DFT results

crystal; symmetry; system; theory; remark; E_form [eV atom⁻¹]
Ca2AgN; Cmcm; -; r2SCAN+rVV10; doubtful: it includes the strain energy of another functional's geometry; -0.74
YNi2Ge2; P4/nmm, #129; -; MACE-MPA-0 (machine-learned potential); -; -0.70
CsZnP; P63/mmc, #194; -; r2SCAN; -; -0.54
Co2PtPdCuSi; P-4m2, #115; m/n superlattice, m = 2, n = 2; MACE-MPA-0 (machine-learned potential); -; 0.02
PdPtIn3Ga; Cmme, #67; m/n superlattice, m = 1, n = 1; PET-MAD-S 1.6 (machine-learned potential); -; -0.50
Pd2Pt2NiCu3; P4/mmm, #123; m/n superlattice, m = 2, n = 2; LDA; -; -0.08
HfZrAl; C2/m, #12; m/n superlattice, m = 2, n = 2; HSE06; -; -0.28
alpha′-Ag3In; -; -; HSE06; doubtful: it includes the strain energy of another functional's geometry; -0.06
Ti2AgAu; Pmm2; 1 + 1 superlattice; LDA; doubtful: it includes the strain energy of another functional's geometry; -0.16
K2Ga2O2TeS; Pmm2, #25; m/n superlattice, m = 3, n = 3; SevenNet-0 (machine-learned potential); -; -1.16
Ag2AlGaS4; P3m1; 3 + 3 superlattice; LDA; doubtful: it includes the strain energy of another functional's geometry; -0.66
ordered Al0.5Ga0.5Te; P4/nmm, #129; m/n superlattice, m = 2, n = 2; HSE06; doubtful: it includes the strain energy of another functional's geometry; -0.26